{"formula": "GeN2OTi", "sg": "Cc", "case": "shear strain of +1.5% between the [001] and [100] directions", "xc": "r²SCAN", "computed E_g^dir [eV]": 3.074}